Calculated properties

SCAN run on Mg2CuAlSe4 (I-42m) finished: electron effective mass m* = 0.18 m_e